Computed values

PBEsol gives Mg3Pt2In [No. 123] a lowest optical phonon at the zone centre (negative if imaginary) of 52.24 cm⁻¹.
r²SCAN predicts that Li3Sc3Ag3Al2Ga [No. 44] (+1% equibiaxial strain in (001)) has a lowest optical phonon at the zone centre (negative if imaginary) of 66.58 cm⁻¹.
PBEsol gives Au3Ag2 [I4/mmm] a lowest optical phonon at the zone centre (negative if imaginary) of 48.52 cm⁻¹.
PBEsol predicts that NbRhPb [No. 216] has a lowest optical phonon at the zone centre (negative if imaginary) of 162.5 cm⁻¹.
PBEsol gives IrNiCu [No. 107] a lowest optical phonon at the zone centre (negative if imaginary) of 143.5 cm⁻¹.
PBEsol predicts that TiPdAu [No. 107] (-1.5% equibiaxial strain in (110)) has a lowest optical phonon at the zone centre (negative if imaginary) of 132.0 cm⁻¹.
PET-OMat-S+D3(BJ) (machine-learned potential) gives K3RbAg2Bi2 [Pm] a lowest optical phonon at the zone centre (negative if imaginary) of 43.59 cm⁻¹.
PBEsol gives InVO4 [I41/a] (on the lattice of ScVO4) a lowest optical phonon at the zone centre (negative if imaginary) of 138.4 cm⁻¹, a mean electronic relative permittivity of 6.031, a long-wavelength refractive index (mean over directions) of 2.456 and a birefringence (extraordinary less ordinary index) of -0.128.
PBEsol predicts that CsRb2LiF4 [No. 44] has a lowest optical phonon at the zone centre (negative if imaginary) of 40.64 cm⁻¹, a mean electronic relative permittivity of 2.244 and a long-wavelength refractive index (mean over directions) of 1.498.
HSE06 gives Mg2NbPd3 [P4/mmm] (+1% biaxial strain in the (100) plane) a lowest optical phonon at the zone centre (negative if imaginary) of 80.11 cm⁻¹.
PET-OMat-S (machine-learned potential) predicts that CaNi2SiAs [No. 107] has a lowest optical phonon at the zone centre (negative if imaginary) of 108.9 cm⁻¹.
rVV10 gives Hf3S4Te2 [No. 164] a lowest optical phonon at the zone centre (negative if imaginary) of 16.72 cm⁻¹.
PBEsol gives ordered Cd0.25Zn0.75Te [No. 160] (uniaxial [11-20] strain of +3%) a lowest optical phonon at the zone centre (negative if imaginary) of 27.49 cm⁻¹.
rVV10 predicts that cinnabar-type HgO (uniaxial [0001] strain of +1.6%) has a lowest optical phonon at the zone centre (negative if imaginary) of 36.01 cm⁻¹.
SevenNet-0 (machine-learned potential) gives In3GaP2Sb2 [R3m] a lowest optical phonon at the zone centre (negative if imaginary) of 29.54 cm⁻¹.
HSE06 gives Ta5Rh [No. 123] (+2% equibiaxial strain in (001), other strain components zero) a lowest optical phonon at the zone centre (negative if imaginary) of 68.23 cm⁻¹.
HSE06 predicts that Heusler Co2FeSn [Fm-3m] has a lowest optical phonon at the zone centre (negative if imaginary) of 152.6 cm⁻¹.
r²SCAN gives B2Al4N3As3 [No. 156] a lowest optical phonon at the zone centre (negative if imaginary) of -28.21 cm⁻¹.
HISS predicts that Nb2Ru [No. 164] (under 4 GPa pressure) has a lowest optical phonon at the zone centre (negative if imaginary) of 199.1 cm⁻¹.
PET-MAD-S 1.6 (machine-learned potential) predicts that MgHgTe2 [Pmn21] (at 1 GPa) has a lowest optical phonon at the zone centre (negative if imaginary) of 18.04 cm⁻¹.
PBEsol gives Ga3AlPAs3 [No. 156] a lowest optical phonon at the zone centre (negative if imaginary) of 48.67 cm⁻¹.
PBEsol gives Hf2TiAl [No. 225] a lowest optical phonon at the zone centre (negative if imaginary) of 107.8 cm⁻¹.
r²SCAN predicts that TaTiCrRu [No. 99] has a lowest optical phonon at the zone centre (negative if imaginary) of 142.5 cm⁻¹.
PBEsol gives YCuBC [No. 129] a lowest optical phonon at the zone centre (negative if imaginary) of 124.6 cm⁻¹, a resistivity from phonons at 300 K (in the basal plane) of 20.80 μΩ cm, a resistivity from phonons at 300 K (along c) of 40.92 μΩ cm, an electron-phonon coupling constant λ of 0.480 and an electrons' mean free path at 300 K of 7.996 nm.